{"formula": "Sn2MgO5", "sg": "Cc", "case": "temperature: 300", "xc": "r2SCAN", "κ_ph ∥ c (300 K, BTE, r2SCAN) [W m-1 K-1]": 9.96}
{"formula": "Sn2Ti3Li4O12", "sg": "C2/c", "case": "temperature: 300", "xc": "r2SCAN", "κ_ph ∥ c (300 K, BTE, r2SCAN) [W m-1 K-1]": 2.22}
{"formula": "InGeSe3", "sg": "R-3", "case": "temperature: 300", "xc": "r²SCAN+rVV10", "κ_ph ∥ c (300 K, BTE, r2SCAN) [W m-1 K-1]": 1.20}
{"formula": "Cd3MgTe4", "sg": "I-42m", "case": "temperature: 300, grain: 20", "xc": "r2SCAN", "κ_ph ∥ c (300 K, BTE, r2SCAN) [W m-1 K-1]": 4.41}
{"formula": "CuIn3Se5", "sg": "C2221", "case": "temperature: 300", "xc": "r2SCAN", "κ_ph ∥ c (300 K, BTE, r2SCAN) [W m-1 K-1]": 3.65}
{"formula": "In2Mg3Se6", "sg": "C2/m", "case": "temperature: 300", "xc": "r2SCAN", "κ_ph ∥ c (300 K, BTE, r2SCAN) [W m-1 K-1]": 1.35}
{"formula": "AlCdCuTe3", "sg": "Cc", "case": "temperature: 300", "xc": "r2SCAN", "κ_ph ∥ c (300 K, BTE, r2SCAN) [W m-1 K-1]": 4.39}
{"formula": "ScSbS3", "sg": "Pnma", "case": "temperature: 300", "xc": "r²SCAN+rVV10", "κ_ph ∥ c (300 K, BTE, r2SCAN) [W m-1 K-1]": 1.17}